Computed values

CaAg3Ga2 [Cmmm] (+2% biaxial strain in (001), no Poisson relaxation) was studied in HISS, where its electronic density of states near the Fermi level (within about 0.2 eV) equals 0.271 states/eV per atom and its average of the two in-plane principal stresses (tension taken as positive) equals 2.703 GPa.
Experimentally, In (phase not stated) has a band gap of 0 eV (a metal, no gap). Within DFT-PBEsol, hcp In [P63/mmc] is found to have a calculated VBM–CBM gap of 0.0 eV.
Within DFT-PBEsol, CdMnTe2 [Pmm2] (remark: not the ground state) is found to have a V/N of 32 Å³/atom.
Within PET-MAD-S 1.6 (machine-learned potential), PbCdSe2 [R-3m] ([0001] axis strained uniaxially by +2%) is found to have a ΔE vs. the undeformed cell of 1.848 meV/atom and a uniaxial stress (tension positive) of 1.147 GPa.